DFT results

## InGaZnO4 in the amorphous phase, O atom (bonded to 3 In at 2.05 to 2.12 Å), defect-free, quenched sample 1
HSE06 on r²SCAN geometries results
remark: such values missed their lab check; a learned potential made the glass
C_Q (e²qQ/h) of ¹⁷O: 5.13 MHz